optB86b-vdW run on PbCaHf2O6 (space group I-42m) finished: direction-averaged hole mass mh (harmonic mean) = 1.367 m_e
rev-vdW-DF2 run on monoclinic P₂SiWO₈ (space group Pm) finished: me* = 2.39 m_e
DFT-HSE06 run on GeCrTe₃, 2D form finished: ionization energy = 5.3 eV
DFT (LDA) run on tetragonal InGeSbTe₄ (space group I-4m2) (remark: doubtful: it includes the strain energy of another functional's geometry) finished: formation energy from the elements = 0.0 eV atom⁻¹
DFT-r2SCAN run on GaAlSb2 (space group P-4m2) (remark: without LO-TO splitting) finished: highest phonon wavenumber at q = 0 (without LO–TO splitting) = 331 cm⁻¹
DFT-PBEsol run on Zn7HgSe6Te2 (space group Amm2) finished: formation energy from the elements = -0.5 eV atom⁻¹
PET-OMat-S (machine-learned potential) run on trigonal AlInNSb (space group P3m1), under uniaxial strain of -2% in the [0001] direction (remark: without LO-TO splitting) finished: highest phonon wavenumber at q = 0 (without LO–TO splitting) = 655 cm⁻¹
rSCAN run on hexagonal PbZr₃Hf₂ (space group P-6m2), using the Hf₂Zr₃Ga cell parameters finished: DOS within ~0.2 eV of EF = 0.642 states/eV per atom